DFT results

Mg3TeSe2 (No. 71), -2% biaxial strain parallel to (010); WC; hole mass (harmonic mean over directions) 0.425 m_e; energy relative to the unstrained cell 8.243 meV/atom; mean in-plane stress, positive in tension -3.086 GPa
K4CuAgSbBi (No. 8), uniaxial strain ∥ [001]: +1.5%, transverse dimensions constant; PBEsol; hole mass (harmonic mean over directions) 1.253 m_e; energy relative to the unstrained cell 0.504 meV/atom; uniaxial stress, positive in tension 0.401 GPa
CaCdPH (No. 166); MS-B86bl; hole mass (harmonic mean over directions) 0.282 m_e
NaHS (No. 67); rSCAN; hole mass (harmonic mean over directions) 1.361 m_e
C12H16CdN2S8 (No. 12), +1.6% biaxial strain in (010), no Poisson relaxation; rVV10 (remark: doubtful); hole mass (harmonic mean over directions) 2.470 m_e
C3H6N8O6 (No. 2), under 2 GPa; rVV10 (remark: doubtful: the cell isn't fully relaxed); hole mass (harmonic mean over directions) 3.888 m_e
Ga4TeSe3 (No. 8); r2SCAN+D3(BJ); hole mass (harmonic mean over directions) 0.313 m_e; energy relative to the Pm order -2.862 meV/atom
Mg2Hg2ZnTe5 (I-4m2), +1% biaxial strain in the (001) plane; PBEsol; hole mass (harmonic mean over directions) 0.169 m_e; energy relative to the unstrained cell 0.773 meV/atom; mean in-plane stress, positive in tension 0.396 GPa
C6H14Cl2N2O2Zn (No. 2), under 3 GPa; r2SCAN+D3(BJ) (remark: doubtful); hole mass (harmonic mean over directions) 4.640 m_e
Sc2TaNbO8 (Pnc2), +2.4% biaxial strain in the (001) plane, other dimensions held; PBEsol; hole mass (harmonic mean over directions) 2.071 m_e; mean in-plane stress, positive in tension 10.24 GPa
YAuOS (No. 67), -1% biaxial strain parallel to (001); OFR2; hole mass (harmonic mean over directions) 0.282 m_e; energy relative to the unstrained cell 2.027 meV/atom; mean in-plane stress, positive in tension -1.865 GPa
Nb2Re2S7Te (No. 6); rVV10; hole mass (harmonic mean over directions) 1.075 m_e; shear modulus (Hill average) 31.87 GPa; Young's modulus (Hill average) 79.56 GPa; Poisson's ratio (Hill average) 0.248
2H-SnS2; rev-vdW-DF2; hole mass (harmonic mean over directions) 0.773 m_e
Sn3CdS2Se2 (No. 166); r²SCAN (remark: doubtful: the gap is so narrow that the bands may be inverted); hole mass (harmonic mean over directions) 0.377 m_e
PtN2 (No. 205), -1.5% biaxial strain parallel to (111); LDA; hole mass (harmonic mean over directions) 0.285 m_e; energy relative to the unstrained cell 7.656 meV/atom; mean in-plane stress, positive in tension -8.862 GPa
C6H8N2O2 (P21/c), at 2 GPa; r2SCAN+D3(BJ); hole mass (harmonic mean over directions) 2.221 m_e
Mg3Zn3S4Se2 (No. 156), uniaxial strain ∥ [1-100]: +2%, transverse dimensions constant; r²SCAN; hole mass (harmonic mean over directions) 0.504 m_e; energy relative to the unstrained cell 2.645 meV/atom; uniaxial stress, positive in tension 1.955 GPa
Hf2Ni2AlAs (No. 122), uniaxial strain ∥ [001]: +2%, transverse dimensions constant; r2SCAN+rVV10 (remark: doubtful); hole mass (harmonic mean over directions) 0.648 m_e
C6H6S6 (No. 14); r2SCAN+D3(BJ); hole mass (harmonic mean over directions) 3.471 m_e
Ba3As2S8 (P-3m1), +1.5% biaxial strain in the (0001) plane, other dimensions held; BLYP; hole mass (harmonic mean over directions) 0.872 m_e
Pb3SeO6 (R-3), on the lattice of Ba3SeO6; WC (remark: doubtful: the gap is so narrow that the bands may be inverted); hole mass (harmonic mean over directions) 1.013 m_e
HRhS2 (Pmn21); LDA (remark: doubtful); hole mass (harmonic mean over directions) 0.792 m_e
Ga2F3 (No. 12), under 8 GPa; PBEsol (remark: doubtful: two programs disagree under PBEsol); hole mass (harmonic mean over directions) 1.637 m_e
HgBi2O4 (No. 12); r²SCAN (remark: doubtful); hole mass (harmonic mean over directions) 1.821 m_e